formula	case	method	remark	core-level In 3d binding-energy shift (relative to its element's mean in the defect-free film) [eV]
amorphous InGaZnO4 of low density (5.24 g/cm³)	In atom (neighbours O at 2.09, 2.11, 2.19, 2.23 and 2.36 Å; nearest metal Ga at 2.90 Å; 2.26 Å from the defect) at an O vacancy (charge +2; the missing O was bonded to 1 In, 1 Ga and 2 Zn; nearest metals In at 2.3 Å, Zn at 2.4 Å, Zn at 2.5 Å, Ga at 2.8 Å and Zn at 3.4 Å)	LAK ΔSCF on r2SCAN geometries	not checked against measurements; a learned potential made the glass; without the cell's charged background, about 0.2 eV higher per unit of positive charge	0.86